Crystal, Space group, System, Method, Theoretical band gap [eV]
Mo2S3Te, Imm2, at 6 GPa, DFT (LDA), 0.2
Mo3Sn, P63/mmc, -, PW91, 0.0